Simulation summary

Within DD-r2SCANH, NaInSe2 in I-42d (on the lattice of NaGaSe2) is found to have a theoretical band gap of 3.2 eV.
Within DFT (LDA), Bi2 K1 Li1 Mg2 in P4mm, #99 is found to have a theoretical band gap of 0.4 eV.
Within PET-OMAD-S (machine-learned potential), S3 Sb1 Y1 in P2_1/m, #11 is found to have a shear modulus (Hill average) of 30.95 GPa, a Young's modulus (Hill average) of 79.63 GPa, a Poisson's ratio (Hill average) of 0.286, a longitudinal speed of sound in a polycrystal of 4.754 km/s, a transverse speed of sound in a polycrystal of 2.601 km/s and an elastic Debye temperature of 306.9 K.
Within hybrid DFT (HSE06), Cu2 Ge1 Hg1 S1 Se1 Te2 in Cm, #8 (uniaxial ε_[001] = +2.4%, ε⊥ = 0) (remark: doubtful) is found to have a theoretical band gap of 0.5 eV.
Within DFT (r2SCAN), Cu3 S3 Te1 V1 in R3m, #160 is found to have a hole mass (harmonic mean over directions) of 0.586 m_e.
C1 N2 V3 in Ima2, #46 was studied in DFT (LDA) (remark: doubtful: it includes the strain energy of another functional's geometry), where its formation energy equals -1.1 eV/atom.
Ag3 Bi1 S4 in I-42m, #121 was studied in DFT (r2SCAN), where its lowest optical phonon at the zone centre (negative if imaginary) equals 31.86 cm⁻¹.
Within r2SCAN+D3(BJ)-ATM, Ba2 Ga1 Nb1 O6 in Fm-3m, #225 (-1.5% (111) biaxial strain) is found to have a volume of 13 Å³/atom.